Calculated properties

Within rev-vdW-DF2 on r²SCAN+rVV10 geometries, Al adatom on a free-standing 1T-ZrS2 monolayer with a nearest-neighbour S divacancy across the layer, one vacancy in the top and one in the bottom face (remark: not checked against measurements; the empty opening is metastable) is found to have an out-of-plane migration barrier through the layer from the landing site of 0.84 eV. The reaction Mo(NtBu)2(NMe2)2 → Mo(NtBu)(NMe2)2* + NtBu* (Mo(NtBu)2(NMe2)2 = bis(tert-butylimido)bis(dimethylamido)molybdenum) at a full inhibitor layer of trimethoxy(propyl)silane (bound by Si(nPr)(OMe)3 → SiC5H13O2* + CH2O* + ½ H2; 2.0 per nm²) on bare tungsten(110) (lateral cell area: 1.48 nm²) was studied in optB88-vdW//r²SCAN+rVV10 (remark: not checked against measurements; from a constrained structure, not a true saddle; its electronic state is in doubt), where its transition-state energy relative to the separated reactants equals 7.24 eV, its ΔE‡ (from the adsorbed state) equals 8.41 eV and its transition-state energy difference between the inhibited and uninhibited surfaces (inhibited − uninhibited, each at its best site) equals 11.74 eV. Within ωB97X-D3(BJ), gaseous ZnEt2(AsH3)⁺ (doublet, cation of: (arsine)diethylzinc) is found to have a highest Hirshfeld spin population on one ethyl ligand of 0.72 and a Hirshfeld spin population on the arsine ligand of 0.02. Within harmonic transition-state theory on r²SCAN+rVV10//rev-vdW-DF2, AlClF2* ⟶ AlClF* + F* at the Al-terminated (110) facet of γ-phase TiAl (remark: the same calculation in rev-vdW-DF2 missed its lab check on barriers; the slab's lower magnetic state isn't used) is found to have a log₁₀ of the forward rate constant kf (s⁻¹) at 200 °C of 4.5, a log₁₀ of the forward rate constant kf (s⁻¹) at 300 °C of 6.0, a log₁₀ of the forward rate constant kf (s⁻¹) at 400 °C of 7.1, a log₁₀(k_−1/s⁻¹), reverse step, per site with θ = 1 for each reacting adsorbate, T = 300 °C of 10.4 and a log10 of the reaction probability per gas-surface collision at 300 °C of 0.0. Within r²SCAN+rVV10, a free-standing (001) film of 6 cation layers cut from polar orthorhombic (Pca21) ZrO2 (polar axis c, 1×2 cell, with 2 × (OH⁻ added on the positive face and H⁺ added on the negative face), doped with 1 Ge for Zr per 53 Å² cell, dopants in the middle layers) (remark: not checked against measurements) is found to have an average effective coordination number of Ge of 4.0, an average length of the bonds formed by germanium of 1.795 Å, an average Bader charge on the germanium atoms of 2.46 e and an average bond vector change in regions remote from the dopants of 0.06 Å. Within r²SCAN+rVV10, the reaction RuCpEt(CO)2 → C9H9O2Ru* + H* (by C-H scission; RuCpEt(CO)2 = dicarbonyl(cyclopentadienyl)(ethyl)ruthenium) at a full inhibitor layer of (dimethylamino)trimethylsilane (bound by SiMe3(NMe2) → SiC5H14N* + ½ H2; 1.9 per nm²) on bare ruthenium(0001) (lateral cell area: 1.57 nm²) (remark: an unconfirmed saddle; the inhibitors move aside, over an unknown barrier) is found to have a r‡(C–H) for the reacting atoms of 1.44 Å, a r‡(H–Ru) for the reacting atoms of 1.68 Å and a r‡(C–Ru) for the reacting atoms of 2.12 Å. Within PBE0-D4//rev-vdW-DF2, the sublimation 1/2 Cu2(C9H19N2O)2(s) → CuC9H19N2O(g) (C9H19N2O has SMILES CCOC(=NC(C)C)[N-]C(C)C) (molecular crystal, space group P21/c, 2 formula units per primitive cell) (remark: the same calculation in rev-vdW-DF2 missed its lab check on differences between like compounds) is found to have a static energy of sublimation ΔE_sub, phonons and molecular vibrations excluded of 290.5 kJ mol⁻¹ and an enthalpy of sublimation at 298 K of 283.7 kJ mol⁻¹. SiH2Cl2 on β-Ga2O3(010) with a fluorinated surface of 2.9 terminal and 8.7 bridging F per nm² (adsorbed as the whole molecule, 0.73 per square nanometre) was studied in ωB97M-V//r²SCAN+rVV10 (remark: not checked against measurements; the surface is metastable, as it has a lower form; at best metastable, as a reacted form is lower in r2SCAN+rVV10), where its adsorption energy E_ads (negative = exothermic) equals -0.84 eV.